Computed values

According to r2SCAN, the N interstitial ($\mathrm{N_{i}}$) in 4H-silicon carbide (total spin moment of 0 μB in the +1 charge state and 1 μB in the 0 charge state) (remark: this method missed its lab check) has a trap level E$_{t}$ − E$_{v}$ (+/0) of 0.58 eV and a donor ionization energy (+/0) of 2.03 eV.